Simulation summary

We ran HISS on a complex of a Ti atom occupying a Si lattice site and a Mg atom occupying a Si lattice site in beta-silicon nitride (net spin 0 μB at charge -2 and 1 μB at charge -3) (remark: the pair isn't bound at some charges; such barriers missed their lab check, and real ones can be far lower) and found that its classical capture barrier from the configuration-coordinate curves (electron capture at charge -2) is 0.11 eV and its Marcus capture barrier (electron capture at charge -2) is 0.10 eV.